{"compound": "Si(110)/CuGaS2(110) heterostructure", "method": "r²SCAN+rVV10 with HSE06 band edges", "remark": "not checked against measurements", "Ev(Si) - Ev(CuGaS2) [eV]": 0.89, "Ec(Si) - Ec(CuGaS2) [eV]": -0.18}
{"compound": "PrH2(110) with a NbGe2(10-10) overlayer", "method": "r²SCAN+rVV10", "work of separation [J/m²]": 2.09, "shortest film–substrate distance [Å]": 1.73, "contact potential across the interface [eV]": 2.74}
{"compound": "WP2/H-terminated diamond(001) metal-semiconductor junction", "method": "r2SCAN", "interfacial energy per unit area (γ_int) [J/m²]": 1.74}
{"compound": "GaAs(110) with an YTaO4(001) overlayer", "method": "r²SCAN+rVV10", "work of separation [J/m²]": 0.81, "shortest film–substrate distance [Å]": 1.94, "potential step due to the interface dipole [eV]": -0.52}
{"compound": "Ag2SO4(011) with an InGaP2(100) [zincblende (110)] overlayer", "method": "r²SCAN+rVV10", "work of separation [J/m²]": 1.25, "shortest film–substrate distance [Å]": 2.22, "potential step due to the interface dipole [eV]": -0.23}
{"compound": "In0.375Al0.375Ga0.25As0.6875P0.3125/In0.125Ga0.875As0.8125P0.1875 heterostructure, coherently strained to (001)-oriented GaAs0.6875Sb0.3125", "method": "HSE06 + SOC", "Ec(In0.125Ga0.875As0.8125P0.1875) - Ec(In0.375Al0.375Ga0.25As0.6875P0.3125) [eV]": -0.291, "Ev(In0.375Al0.375Ga0.25As0.6875P0.3125) - Ev(In0.125Ga0.875As0.8125P0.1875) [eV]": -0.325, "calculated band gap Eg of In0.375Al0.375Ga0.25As0.6875P0.3125 [eV]": 1.596, "calculated band gap Eg of In0.125Ga0.875As0.8125P0.1875 [eV]": 0.980}
{"compound": "tetragonal PbTiO3(100) with a RbNdSe2(10-14) overlayer", "method": "r²SCAN+rVV10", "work of separation [J/m²]": 0.77, "shortest film–substrate distance [Å]": 2.50, "potential step due to the interface dipole [eV]": 0.23}
{"compound": "α-FeSi2/Si(001) metal-semiconductor junction, with Mg segregation", "method": "r²SCAN with HSE06 band edges", "remark": "this method failed its lab check", "n-type Schottky barrier height [eV]": 0.58, "p-type Schottky barrier height [eV]": 0.54}
{"compound": "Nb5Si3/Si(001) metal-semiconductor junction, with Mo segregation", "method": "r²SCAN with HSE06 band edges", "remark": "this method failed its lab check", "n-type Schottky barrier height [eV]": 0.46, "p-type Schottky barrier height [eV]": 0.66}
{"compound": "In2Se3(10-10) with a CoB(110) overlayer", "method": "r²SCAN+rVV10", "remark": "this method failed a lab check: work of separation", "work of separation [J/m²]": 1.70}
{"compound": "CeO2(110)/HgCdTe2(100) [zincblende (110)] heterostructure", "method": "r²SCAN+rVV10 with HSE06 band edges", "Ev(CeO2) - Ev(HgCdTe2) [eV]": -2.70, "Ec(CeO2) - Ec(HgCdTe2) [eV]": 0.35}
{"compound": "substitutional Ga on Ge or Si sites at the Ge/Si(001) interface", "system": "impurity sheet density 1.69×10¹⁴ cm⁻²", "method": "r2SCAN", "segregation energy relative to bulk silicon [eV]": -0.53, "segregation energy relative to bulk germanium [eV]": 0.11, "partitioning energy (bulk Ge minus bulk Si) [eV]": -0.64}
{"compound": "Pnma Ba3GeO(010) on R-3c LaAlO3(01-12)", "method": "r²SCAN+rVV10", "shortest film–substrate distance [Å]": 1.82}
{"compound": "Pt in place of Au at the interface of Au(001) on InP(001)", "system": "1.43×10¹⁴ per cm²", "method": "r2SCAN", "remark": "an idealized interface; this method failed its lab check on Si and Ge", "relative energy when substituting for Au in the first Au atomic layer (main interface site = 0) [eV]": 0.00, "E_rel (substitutional, Au atomic layer 2, main interface site = 0) [eV]": 0.19, "ΔE vs. main interface site (Au site, Au interior) [eV]": 0.19}
{"compound": "GdNbO4(010)/hexagonal BN(0001) heterostructure", "method": "r²SCAN+rVV10 with HSE06 band edges", "remark": "4f levels left out", "Ev(GdNbO4) - Ev(BN) [eV]": -1.61, "Ec(GdNbO4) - Ec(BN) [eV]": -1.94}
{"compound": "interface between Sb(0001) and PdCoO2(01−12) (delafossite structure)", "method": "r²SCAN+rVV10", "equilibrium interface separation deq [Å]": 1.97}